Computed values

Q: What does r2SCAN give for a (10-11) slab of ThIr3 [R-3m, no. 166]?
A: The γ_surf is 2.11 J m-2.

Q: What does r2SCAN give for the (100) surface of Nd2Rh4In3 [Cmce]?
A: The vacuum work function is 3.56 eV.